First-principles data

PET-OMAD-S (machine-learned potential) gives tetragonal Na3BrI2 in I4/mmm an elastic constant C44 of 7.63 GPa, a Poisson's ratio (Hill average) of 0.251, a longitudinal speed of sound in a polycrystal of 2.879 km/s, a transverse speed of sound in a polycrystal of 1.660 km/s and an elastic Debye temperature of 175.2 K.
MACE-MPA-0 (machine-learned potential) predicts that tetragonal Hf5MnRh4 in P4/mmm has an elastic constant C44 of 57.80 GPa, a Poisson's ratio (Hill average) of 0.362, a longitudinal speed of sound in a polycrystal of 4.147 km/s, a transverse speed of sound in a polycrystal of 1.926 km/s and an elastic Debye temperature of 250.5 K.